DFT results

Formula	Symmetry	Case	Method	Remark	CBM effective mass [m₀]
GeK<sub>2</sub>PbSnTe<sub>4</sub>	#8	-	DFT-PBEsol	-	0.29
Ac<sub>2</sub>I<sub>2</sub>Si	#164	+2% biaxial strain in the (0001) plane	rMS-RPBEl	-	0.38
YbCl2	P-3m1	-	r2SCAN+D3(BJ)	-	0.68
H<sub>6</sub>Mg<sub>2</sub>Ru	#225	at 3 GPa	MS2	-	0.75
Mg2Zn4Se5Te	Cm	+1% biaxial strain in the (100) plane	DFT (r2SCAN)	-	0.15
C<sub>2</sub>H<sub>2</sub>Cl<sub>4</sub>	#14	-	DFT (LDA)	doubtful	3.04
Na2TlPS4	I-42m	-	optPBE-vdW	-	1.63
C<sub>4</sub>H<sub>16</sub>B<sub>5</sub>NO<sub>11</sub>	#1	-0.75% biaxial strain in the (001) plane	PBEsol+D3	-	0.72
β-Ge3N4	P63/m	+2% biaxial strain in the (11-20) plane	DFT-PBEsol	-	0.24
Cd<sub>4</sub>Mg<sub>2</sub>S<sub>3</sub>Se<sub>2</sub>Te	#8	+3.6% shear strain between [100] and [010]	DFT-PBEsol	-	0.12
B2S2O9	C2	+1.5% biaxial strain in the (001) plane	HSE06+D3	-	0.60
AgCuSe<sub>4</sub>Y<sub>2</sub>	#6	-	DFT-PBEsol	doubtful	0.67
Ruddlesden–Popper O<sub>10</sub>Sr<sub>4</sub>Ti<sub>3</sub>	-	at 9 GPa	DFT-PBEsol	-	0.57
InBNP	C2/m	-	vdW-DF2	-	0.50
AgC6F5	Cmcm	+3.38% shear strain between [001] and [100]	HSE06+D3	-	1.47
Mg<sub>2</sub>MnS<sub>6</sub>Y<sub>2</sub>	#12	-	DFT-PBEsol	-	0.50
CsGd<sub>4</sub>Rb<sub>3</sub>Te<sub>8</sub>	#166	-	HSE12	-	0.46
HfPt<sub>4</sub>Sb<sub>4</sub>Zr<sub>2</sub>	#121	-	HLE17	-	0.29
GaHg<sub>2</sub>NaS<sub>4</sub>	#1	-	optB88-vdW	-	0.11
W2MoS4Te2	Cm	+1% uniaxial strain along [010]	rev-vdW-DF2	doubtful	0.66
C<sub>5</sub>H<sub>5</sub>NO<sub>3</sub>S	#14	-	rVV10	-	2.26
Br<sub>2</sub>I<sub>2</sub>Li<sub>2</sub>Zn	#1	-	DFT-PBEsol	-	0.36
Mg2V2O7	P-1	+1% uniaxial strain along [010], other dimensions held	DFT (r2SCAN)	doubtful	5.72
C<sub>7</sub>H<sub>10</sub>NO<sub>5</sub>P	#2	at 2 GPa	optB88-vdW	doubtful	2.48